DFT results

According to SevenNet-0 (machine-learned potential), a neutral vacancy on the Ba sublattice (VBa) in AgAsBa (No. 194) (24-atom cell, from the pure elements) has a formation energy of 3.1 eV.
According to PBE+D3(BJ), a neutral Se-on-S antisite defect (SeS) (next to 1 Ga and 2 In) in Ga$_4$In$_4$S$_3$Se$_5$ (No. 6) (32-atom cell) has a mean outward shift of the defect site's first shell of neighbours of 0.033 Å and a largest shift of a host atom of 0.043 Å.